Crystal	Symmetry	Case	Method	Remark	Result
AlN(10-10) with NH2 and H coadsorbed one per site on all first-layer Al and N atoms respectively	-	band of the scissor of NH2 bonded to Al (2 modes per cell) at the reacting site after the step N-H* + Hf(NMe2)4 → N-Hf(NMe2)3* + HNMe2, 0.9 nm² surface cell	rev-vdW-DF2	the product may have lower forms	intensity-weighted mean harmonic frequency 1528 cm^-1
AlSb	F-43m	(111) CTB, rotation twin, 2% biaxial tensile strain in the plane, repeat distance 36 Å	DFT (r2SCAN)	not checked against measurements	computed reference band gap, defect-free bulk 1.205 eV
amorphous SiO2 with 4.1×10¹⁴ OH/cm²	-	SiHCl3 adsorbed, surface cell area 1.45 nm²	HSE06-D3(BJ)//r2SCAN+rVV10	not checked against measurements; one patch of a glass that a learned potential made; the slab has a lower form	molecular adsorption energy (negative if bound) -0.78 eV
clean C54-TiSi2(001) slab	-	surface Si atom (bonded to 2 Si and 3 Ti, and to O of the adsorbate; 0.1 Å above the adsorbate-free surface's top heavy atom) beside reacted N2O (split into N2 (on Ti) and O (on Si and Ti)), 0.64 nm⁻² coverage	PBEsol ΔSCF on r2SCAN+rVV10 geometries	its lab check passed, but had no case like this; the thin slab distorts; the surface is metastable, as it has a lower form; other products may be lower	Si 2p3/2 binding energy (referenced to the Fermi level, calibrated to one measured line) 99.90 eV; Si 2p3/2 relative binding energy (substrate line set to zero) 0.74 eV
Hf0.5Zr0.5O2(100) thin-film capacitor (tetragonal P42/nmc phase, Mo(110) electrodes, short-circuited)	-	8 cation planes thick, ordered alloy, clamped to the polar phase's lattice, pseudocubic indices, fourfold axis in the plane along the polar phase's long axis, bcc Mo strained to fit the film, abrupt single-domain model, at the wider of its two interfaces	r2SCAN+rVV10	not checked against measurements	interlayer spacing between the last cation layer of the film and the first electrode layer 2.68 Å; buckling of the first electrode layer 0.28 Å; Bader charge summed over the near half of the electrode, per interface area 1.90 e/nm²; Bader atomic charge averaged over the film's outermost O atoms -1.26 e; maximum height of the film's O atoms above its outermost cation plane 1.18 Å
Cu2O(100) with 5.6×10¹⁴ cm⁻² bridging OH (copper native oxide model)	-	reaction Hf(NMe2)4 → Hf(NMe2)3* + NMe2* (Hf(NMe2)4 = tetrakis(dimethylamido)hafnium) at a full inhibitor layer of acetic acid (bound by AcOH + OH* → C2H3O2* + H2O; 5.6 per nm²), less one molecule per cell,, 1.43 nm² supercell, gas pressure 10 Pa	transition-state theory on r2SCAN+rVV10	not checked against measurements; from a constrained structure, not a true saddle; the true top may be higher; with estimated vibrations	log10(A / s⁻¹) for the reaction from the adsorbed state at 250 °C 13.1
aqueous cleavage of the Si-C bond of Si(OH)3-CH2Cl (a cluster model of a low-k film, as made or after a plasma) by HF2⁻	-	3 additional explicit H₂O, etchant at 1 mol L⁻¹, associative reaction path	PBE0-D3(BJ)/SMD//B3LYP-D4	this method missed its lab check	Gibbs energy change ΔG for forming the prereaction complex from the separated reactants at 25 °C 4.0 kJ/mol; ΔG‡(TS1) vs. separated reactants (Si–F formation + H transfer, 25 °C) 54.5 kJ/mol; Gibbs energy of the addition intermediate at 25 °C measured from the isolated reactants 37.5 kJ/mol; Gibbs free energy of TS2 (Si–C bond cleavage with 3 H transfers) relative to the separated reactants at 25 °C 129.2 kJ/mol; ΔG(separated reactants → product complex) at 25 °C -89.7 kJ/mol
ZrN	Fm-3m	Pt diffusion via vacancies, N-site species + V_N pair, chemical-potential range cut off by elemental precipitation or spontaneous vacancies, stability against other compounds not imposed	RPBE on r2SCAN geometries	the same calculation in r2SCAN missed its lab check; diffusion in real samples may be far faster	Q with thermal equilibrium vacancies (Zr-rich limit) 3.12 eV; Q with thermal equilibrium vacancies (N-rich limit) 5.09 eV